Calculations on the (010) surface plane of O₄TiZr in #11 (5.8 Å slab) with PBEsol yield an electron affinity (EA) of 3.5 eV.

With PBEsol+D3, we obtain for Ge₅N₈Si in #6 a calculated maximum bandgap in the neighbourhood of the Fermi energy of 2.527 eV and a calculated HOMO-LUMO gap of 2.527 eV.